Compound; Symmetry; Functional; Remark; Result
Sr3Rh7Si2; R-3m, No. 166; r²SCAN; -; "plasma energy 2.85 eV; Fermi-surface rms average of v_F 3.01 ×10⁵ m/s; ρλ 20.3 ×10⁻¹⁶ Ω m²; ω_p,min 2.75 eV; maximum plasma frequency 3.05 eV; best-axis ρλ 17.6 ×10⁻¹⁶ Ω m²"
HfRu2Zn; P4/mmm, No. 123; r²SCAN; -; volume 15.1 Å3/atom
Sc3N2; R-3m, No. 166; HSE06; -; calculated energy band gap 0.00 eV
Ba4PtIn; P21/m, No. 11; r²SCAN; -; density of states at the Fermi level with spin-orbit coupling 0.87 per eV per atom
Y3CS2; C2/m, No. 12; HSE06; -; calculated energy band gap 0.00 eV
Li3PbMnO6; P1; r²SCAN; -; "electron effective mass for density of states calculations 12 m_0; conduction band effective density of states N_c at 300 K 1.1e+21 cm^-3; energy of the next same-spin conduction band above the lowest conduction band 1.16 eV; m_h 6.2 m_0; density of states effective mass of holes 10 m_0; effective density of states in the valence band at 300 K 7.9e+20 cm^-3"
ScHf2N2; Immm, No. 71; r²SCAN; metallic, and in good metals electrons carry most of the heat; "electronic part of the thermal conductivity at 300 K derived from the electrical resistivity via the W–F law 21 W/(m K); K/G 1.58; longitudinal wave velocity 5.69 km/s; speed of sound (transverse waves) 3.34 km/s; average sound velocity 3.70 km/s; θ_D 457 K; κ_L,min 1.2 W/(m K)"
V6Ge2B; P-62m; r²SCAN; -; "single-crystal elastic constant C11 328 GPa; single-crystal elastic constant C12 116 GPa; single-crystal elastic constant C13 94.4 GPa; single-crystal elastic constant C33 283 GPa; single-crystal elastic constant C44 117 GPa"
LaRh6Ge3Sb; P-6m2, No. 187; r²SCAN; -; "size of the Ge NMR quadrupolar coupling C_Q 36.5 MHz; position of the highest-frequency peak in the germanium NQR spectrum 5.99 MHz; electric field gradient V_zz at Sb 2.01 ×10²¹ V/m²; (V_xx − V_yy)/V_zz at the Sb site 0.00; size of the Sb NMR quadrupolar coupling C_Q 26.4 MHz; position of the highest-frequency peak in the antimony NQR spectrum 7.92 MHz"
Sc4SiN3; P63/mmc, No. 194; r²SCAN; -; "shear modulus G 125 GPa; modulus of elasticity in tension 299 GPa; Poisson's ratio ν 0.20; density 3.93 g/cm3; bulk modulus B 165 GPa; universal elastic anisotropy index 0.00"
SrCu2F8; C2/m, No. 12; r2SCAN+rVV10; -; "density of states effective mass of holes 12 m_0; effective density of states in the valence band at 300 K 1e+21 cm^-3; energy spacing of the two uppermost valence bands 0.02 eV"
NaAlGe2O6; C2/c, No. 15; r²SCAN; -; "electric field gradient V_zz at Na -1.46 ×10²¹ V/m²; (V_xx − V_yy)/V_zz at the Na site 0.90; size of the Na NMR quadrupolar coupling C_Q 3.67 MHz; position of the highest-frequency peak in the sodium NQR spectrum 2.07 MHz; electric field gradient V_zz at Al -1.60 ×10²¹ V/m²; (V_xx − V_yy)/V_zz at the Al site 0.39"